crystal, symmetry, functional, result, observed
Na2SiTeO6, "P-1, triclinic", DFT (PBE), ρ_calc 4.13 g/cm3; E_compound − E_competing phases 60 meV atom⁻¹; cohesive energy per atom 4.54 eV atom⁻¹, -
rock-salt YS, Fm-3m, DFT (r2SCAN), ρ_calc 4.76 g/cm3; E_compound − E_competing phases -45 meV atom⁻¹; cohesive energy per atom 5.80 eV atom⁻¹; total DOS at the Fermi energy 0.45 per eV per atom, density 4.83 g/cm³
CaCu5-type Cu5La, "P6/mmm, hexagonal", DFT (r2SCAN), ρ_calc 8.14 g/cm3; E_compound − E_competing phases -17 meV atom⁻¹; cohesive energy per atom 4.04 eV atom⁻¹; total DOS at the Fermi energy 0.63 per eV per atom, -
Re3Cu2Se6, "C2/c, monoclinic", DFT (r2SCAN), ρ_calc 7.66 g/cm3; E_compound − E_competing phases 39 meV atom⁻¹; cohesive energy per atom 4.49 eV atom⁻¹, -
Al5CuNd3, "P-62m, hexagonal", DFT (r2SCAN), ρ_calc 5.16 g/cm3; E_compound − E_competing phases 31 meV atom⁻¹; total DOS at the Fermi energy 0.47 per eV per atom, -
orthorhombic FeSe2, -, r2SCAN+rVV10, ρ_calc 7.28 g/cm3; cohesive energy per atom 3.78 eV atom⁻¹, "density 7.134 g/cm³ (ferroselite, 298 K, X-ray cell volume)"
AgPtPd, "Imm2, orthorhombic", DFT (r2SCAN), ρ_calc 14.41 g/cm3; E_compound − E_competing phases 73 meV atom⁻¹; cohesive energy per atom 4.21 eV atom⁻¹; total DOS at the Fermi energy 1.07 per eV per atom, -
MoTe2, "P21/m, monoclinic", r2SCAN+rVV10, ρ_calc 7.46 g/cm3; E_compound − E_competing phases 15 meV atom⁻¹; cohesive energy per atom 3.96 eV atom⁻¹; total DOS at the Fermi energy 0.21 per eV per atom, "density 7.67 g/cm³ (β, monoclinic); MoTe2 (P63/mmc): cohesive energy 4.05 eV per atom (heats of formation)"
BiY2O4I, "P4/mmm, tetragonal", DFT (r2SCAN), ρ_calc 6.34 g/cm3; E_compound − E_competing phases 266 meV atom⁻¹; cohesive energy per atom 5.44 eV atom⁻¹, -
Ba2Mn2O5, Pbam, r2SCAN+U, ρ_calc 6.07 g/cm3, -
MnSr2O4, "I4/mmm, tetragonal", r2SCAN+U, ρ_calc 5.45 g/cm3; E_compound − E_competing phases -6 meV atom⁻¹, -
RbOH, "Cmc21, orthorhombic", r2SCAN+rVV10, ρ_calc 3.72 g/cm3; E_compound − E_competing phases -194 meV atom⁻¹, RbOH (P21/m): density 3.2 g/cm³ (298 K)